DFT results

| Compound | Symmetry | System | Theory | Result | observed |
|---|---|---|---|---|---|
| Ba8CdZn15O24 | Fmm2, #42 | - | r²SCANh | volume per atom 13.4 Å³ per atom | - |
| Pb7CuSn8Te16 | P1, #1 | - | HSEsol | volume per atom 32.0 Å³ per atom | - |
| Ti4GaN2 | P63/mmc, #194 | (20-23) facet | DFT-r2SCAN | surface formation energy 2.15 J/m2 | - |
| La3SnO6 | R-3, #148 | substitutional aluminum impurity at the tin site | r²SCAN, against HSE06's band edges | EC − ED 1.80 eV; acceptor energy level EA measured from the top of the valence band 1.51 eV; depth of the deepest CTL from the closest band edge 1.51 eV | - |
| Cu2SnSe2S | Cmc21, #36 | (100) facet | r²SCAN+rVV10 | EA (semi-local DFT) 4.77 eV; E_vac − E_VBM (semilocal DFT) 4.83 eV | - |
| Ni2SbTe | P-6m2, #187 | - | r²SCAN+rVV10 | bulk elastic modulus 119 GPa | - |
| Na3GeTaSi3O12 | Ia-3, #206 | element: Si | an NMR calculation (GIPAW in r²SCAN-L, calibrated on measured shifts) | mean ²⁹Si isotropic chemical shift δ_iso -97 ppm | - |
| Fe3Ni4Ga | I4/mmm, #139 | - | DFT-r2SCAN | net spin moment 1.39 Bohr magnetons per atom | - |
| CaMnFeGe2 | I-4m2, #119 | (103) facet | DFT-r2SCAN | surface formation energy 0.99 J/m2 | - |
| Y15Pt16AgP16 | Fmm2, #42 | - | DFT-r2SCAN | net spin moment 0.00 Bohr magnetons per atom | - |
| zircon (ZrSiO4) | - | - | HISS | calculated HISS band gap 7.43 eV; calculated HISS minimum direct gap minus fundamental gap 0.31 eV | band gap = 6.5 eV (body-centred tetragonal, approximate experimental value) |
| HfPd5Ge | P4/mmm | (001) surface | the study of adsorption in the RPA (on RPBE's orbitals and structures) | RPA site energy difference for adsorbed H (atop minus most favorable other site) 0.30 eV | - |